When HCl attack on a ScCl<sub>2</sub>(H<sub>2</sub>O)-NHSc(OH)<sub>2</sub>(H<sub>2</sub>O) cluster representing ScN with Sc–N bond rupture in aqueous medium (via initial addition of the incoming ligand to the metal, 1 M etchant as a preformed complex, 3 added explicit waters) is calculated with r²SCAN-D4/SMD//B3LYP-D4 (remark: this method missed its lab check; the change with temperature is unreliable; the metal has fewer neighbors than in many solids, so may react far more easily than its film; the metal may hold too few waters; ωB97M-V's barriers on metals are below measured ones; forms with a further bridge, which can be much lower, were left out), the log10 of the Eyring rate per bond in s⁻¹ (80 °C, 1 mol/L of preassociated etchant) is 4.8.
When NH<sub>3</sub>-promoted Si–N hydrolysis of the silicon nitride model cluster Si(NH<sub>2</sub>)<sub>2</sub>(OH)-N(SiH<sub>3</sub>)<sub>2</sub> in water (associative attack at 1 molar etchant, with 3 more water molecules included explicitly) is calculated with PBE0-D3(BJ)/SMD//B3LYP-D4 (remark: this method missed its lab check; the change with temperature is unreliable; probably overstates the barrier, as another protonated group would leave first; ωB97M-V's Si-N barriers are far below those from measured etch rates), the log10 of the Eyring rate per bond in s⁻¹ (80 °C, 1 mol/L of etchant) is 0.4.
When water attack on the SiN_x model cluster SiF<sub>3</sub>-N(SiH<sub>3</sub>)<sub>2</sub> in the aqueous phase with rupture of the Si–N bond (6 additional explicit water molecules, pure water, associative mechanism) is calculated with PBE0-D3(BJ)/SMD//B3LYP-D4 (remark: this method missed its lab check; the change with temperature is unreliable; the vibrations don't confirm a saddle; ωB97M-V's Si-N barriers are far below those from measured etch rates), the log10 of the Eyring rate per bond in s⁻¹ (80 °C, in pure water) is 5.7 and the log10 of the Eyring rate per bond in s⁻¹ (160 °C, in pure water) is 5.5.
When the aqueous cleavage of the Si-O bond of Si(OSiH3)(OH)F-OSiH3 (a cluster model of SiO2) by F⁻ with NH4⁺ (3 further explicit waters, etchant at 1 mol/L, its parts already together, associative path) is calculated with PBE0-D3(BJ)/SMD//B3LYP-D4 (remark: this method missed its lab check; the change with temperature is unreliable), the log10 of the Eyring rate per bond in s⁻¹ (80 °C, 1 mol/L of preassociated etchant) is 1.0.
When the aqueous cleavage of the Si-O bond of Si(OH)2F-OSiH3 (a cluster model of SiO2) by HF (1 further explicit water, etchant at 1 mol/L, associative path) is calculated with DLPNO-CCSD(T)/CBS//B3LYP-D4 plus ωB97M-V/SMD solvation (remark: this method missed its lab check; the change with temperature is unreliable), the log10 of the Eyring rate per bond in s⁻¹ (80 °C, 1 mol/L of etchant) is 1.8.
When the aqueous cleavage of the Ge-O bond of Ge(OH)3-OSiH3 (a cluster model of SiGe's oxide) by H3PO4 (no further explicit waters, etchant at 1 mol/L, associative path) is calculated with r²SCAN-D4/SMD//B3LYP-D4 (remark: this method missed its lab check; the change with temperature is unreliable), the log10 of the Eyring rate per bond in s⁻¹ (80 °C, 1 mol/L of etchant) is 6.1 and the log10 of the Eyring rate per bond in s⁻¹ (160 °C, 1 mol/L of etchant) is 5.6.
We ran LC-ωPBE-D3(BJ)/SMD//B3LYP-D4 on the aqueous-phase reaction In(NH<sub>2</sub>)<sub>2</sub>(NH<sub>3</sub>)-NHIn(NH<sub>2</sub>)<sub>2</sub>(NH<sub>3</sub>) + H<sub>2</sub>O<sub>2</sub> breaking the In-N bond but not the O-O bond of H<sub>2</sub>O<sub>2</sub> (cluster model of InN) (3 additional explicit waters, etchant concentration 1 mol/L, via initial coordination of the entering group to the metal) (remark: this method missed its lab check; the change with temperature is unreliable; the metal has fewer neighbors than in many solids, so may react far more easily than its film; the metal may hold too few waters; ωB97M-V's barriers on metals are below measured ones; forms with a further bridge, which can be much lower, were left out) and found that its log10 of the Eyring rate per bond in s⁻¹ (80 °C, 1 mol/L of etchant) is 6.0.
We ran ωB97M-V/C-PCM//B3LYP-D4 on the Si(NH<sub>2</sub>)(OH)<sub>2</sub>-NHSiH<sub>3</sub> + N(CH<sub>3</sub>)<sub>4</sub>⁺/OH⁻ reaction in water (Si–N cleavage, silicon nitride cluster model) (3 extra explicit H2O, [preassociated etchant] = 1 M, associative mechanism) (remark: this method missed its lab check; the change with temperature is unreliable; probably overstates the barrier, as another protonated group would leave first; ωB97M-V's Si-N barriers are far below those from measured etch rates) and found that its log10 of the Eyring rate per bond in s⁻¹ (80 °C, 1 mol/L of preassociated etchant) is 2.7.
We ran ωB97M-V/SMD//B3LYP-D4 on the aqueous oxidation of the Ge-Ge bond of Ge(GeH3)(SiH3)(OH)-GeH3 (a cluster model of SiGe) by peracetic acid (3 further explicit waters, etchant at 1 mol/L, one-step oxidation) (remark: this method missed its lab check; the change with temperature is unreliable; ωB97M-V's barriers for Ge and SiGe are far above those from measured etch rates) and found that its log10 of the Eyring rate per bond in s⁻¹ (80 °C, 1 mol/L of etchant) is -6.5.
When the aqueous cleavage of the Si-O bond of Si(OH)3-OCH3 (a cluster model of deposited SiO2) by water (helped by H3PO4) (associative attack at 1 molar etchant, with 3 more water molecules included explicitly) is calculated with ωB97M-V/C-PCM//B3LYP-D4 (remark: this method missed its lab check; the change with temperature is unreliable), the log10 of the Eyring rate per bond in s⁻¹ (80 °C, 1 mol/L of etchant) is 0.1 and the log10 of the Eyring rate per bond in s⁻¹ (160 °C, 1 mol/L of etchant) is 0.4.
We ran r²SCAN-D4/SMD//B3LYP-D4 on the aqueous cleavage of the Si-F bond of Si(SiH3)3-F (a cluster model of silicon after a halogen's etch) by water (4 further explicit waters, in pure water, associative path) (remark: this method missed its lab check; the change with temperature is unreliable) and found that its log10 of the Eyring rate per bond in s⁻¹ (80 °C, in pure water) is 1.2 and its log10 of the Eyring rate per bond in s⁻¹ (160 °C, in pure water) is 1.5.
We ran ωB97M-V/C-PCM//B3LYP-D4 on oxidation by aqueous HO<sub>2</sub>⁻ of the Si–H bond in silicon modeled as a SiH(SiH<sub>3</sub>)F–H cluster (with 3 extra water molecules treated explicitly, 1 mol L⁻¹ etchant, oxidation via a multistep mechanism) (remark: this method missed its lab check; the change with temperature is unreliable; probably too high, as this functional overestimates saddles with a long O-O bond) and found that its log10 of the Eyring rate per bond in s⁻¹ (80 °C, 1 mol/L of etchant) is 1.3.